First-principles data

HSE predicts that the (11-20) surface plane of GaRbPH [#156] (7.9 Å thick film) has a slab thickness between the outermost nuclei of 7.860 angstrom and a shortest interatomic distance of 1.607 angstrom.